Computed values

1. tetragonal LuSb2O4Cl in P4/mmm, no. 123: MACE-MPA-0 (machine-learned potential) frequency of the lowest Γ-point optical mode (negative values denote imaginary frequencies) 72.48 1/cm
2. trigonal W4S7Te in P3m1, no. 156: r2SCAN+D3(BJ) frequency of the lowest Γ-point optical mode (negative values denote imaginary frequencies) 16.92 1/cm
3. hexagonal GaMo3C2 in P6_3/mmc, no. 194: SevenNet-0 (machine-learned potential) frequency of the lowest Γ-point optical mode (negative values denote imaginary frequencies) 37.23 1/cm
4. tetragonal Y5BSe4 in I4/m, no. 87: MACE-MPA-0 (machine-learned potential) frequency of the lowest Γ-point optical mode (negative values denote imaginary frequencies) 65.67 1/cm
5. hexagonal ZrPo in P6_3/mmc, no. 194, +1.5% uniaxial deformation along [1-100], cell otherwise fixed: PET-MAD-S 1.6 (machine-learned potential) frequency of the lowest Γ-point optical mode (negative values denote imaginary frequencies) 94.16 1/cm
6. rhombohedral Zn4HgCd3Se8 in R3m, no. 160: PET-OMat-S (machine-learned potential) frequency of the lowest Γ-point optical mode (negative values denote imaginary frequencies) 18.11 1/cm
7. tetragonal SnNi3Y2Ge4 in P-4m2, no. 115: MACE-MPA-0 (machine-learned potential) frequency of the lowest Γ-point optical mode (negative values denote imaginary frequencies) 26.43 1/cm
8. orthorhombic Sc3Mg5 in Cmmm, no. 65: r²SCAN frequency of the lowest Γ-point optical mode (negative values denote imaginary frequencies) 82.97 1/cm
9. orthorhombic AuAgRb8Br6 in Immm, no. 71: PET-OMAD-S (machine-learned potential) frequency of the lowest Γ-point optical mode (negative values denote imaginary frequencies) 26.52 1/cm
10. Co3Ni in I4/mmm: MEAM (force field) frequency of the lowest Γ-point optical mode (negative values denote imaginary frequencies) 149.7 1/cm
11. tetragonal Sn3SeTe2 in I4/mmm, no. 139, same cell size and shape as Pb3SeTe2: PET-OMAD-S (machine-learned potential) frequency of the lowest Γ-point optical mode (negative values denote imaginary frequencies) -75.15 1/cm
12. tetragonal GaNi2Ti in P4/mmm, no. 123, same cell size and shape as TiNi2Al: r²SCAN frequency of the lowest Γ-point optical mode (negative values denote imaginary frequencies) 137.2 1/cm